r2SCAN+rVV10 run on Gd-doped tetragonal (P42/nmc) Hf₀.₅Zr₀.₅O₂ with Gd on 6.25% of cation sites and compensating vacancies on 1.56% of O sites, Hf₁₅Zr₁₅Gd₂O₆₃ SQS supercell, one configuration, matched to the polar phase's (001) plane at 0% biaxial strain, own lowest-energy orientation finished: mean Bader charge of Gd = 2.22 e, mean Bader charge of Hf = 2.73 e, mean Bader charge of Zr = 2.69 e, mean Bader charge of O = -1.36 e